Calculated properties

Within vdW-DF2, BaCoH₆Na [F4̄3m] ([110]–[001] shear strain: +1.12%) (remark: doubtful) is found to have an electron effective mass m* of 0.98 m_e.

Within DFT-PBEsol, Cs₃NbSe₂Te₂ [Fmm2] is found to have an electron effective mass m* of 0.93 m_e.

Within EV93, Ba4ZnO5 [I4] is found to have an electron effective mass m* of 0.49 m_e.

Within DFT-PBEsol, Cd₄Se₂Te₃Zn [Cm] is found to have an electron effective mass m* of 0.05 m_e.

Within optPBE-vdW, Pb2ScBiO6 [R-3] (+1.5% uniaxial strain along [0001]) is found to have an electron effective mass m* of 0.55 m_e.

Cl₆InNa₃ [R3̄] was studied in DFT-PBEsol, where its electron effective mass m* equals 0.61 m_e.

Within EV93, C₁₆H₁₁IO [P1] (at 1 gigapascals) (remark: doubtful) is found to have an electron effective mass m* of 3.08 m_e.

Within DFT-PBEsol, CsLuTe₂ [P6₃/mmc] is found to have an electron effective mass m* of 0.40 m_e.